DFT results

an isolated pair of neutral Nb and Ta atoms, lowest electronic state found, relative to the separate atoms
functional: scalar-relativistic CCSD(T)
remark: not checked against measurements; lacks spin-orbit coupling, which matters here
potential energy of interaction with the atoms 1.1 Å apart: 126.8 eV
potential energy of interaction with the atoms 1.2 Å apart: 75.78 eV
potential energy of interaction with the atoms 1.3 Å apart: 44.21 eV
potential energy of interaction with the atoms 1.4 Å apart: 24.50 eV
potential energy of interaction with the atoms 1.5 Å apart: 12.32 eV
potential energy of interaction with the atoms 1.6 Å apart: 5.036 eV

neutral Cu atom interacting with a neutral Hg atom in vacuum, lowest state found, referenced to the free atoms
functional: scalar-relativistic r2SCAN
remark: not checked against measurements
potential energy of interaction with the atoms 0.8 Å apart: 481.5 eV
potential energy of interaction with the atoms 0.9 Å apart: 295.7 eV
potential energy of interaction with the atoms 1 Å apart: 186.5 eV
potential energy of interaction with the atoms 1.1 Å apart: 119.3 eV
potential energy of interaction with the atoms 1.2 Å apart: 76.62 eV
potential energy of interaction with the atoms 1.3 Å apart: 49.01 eV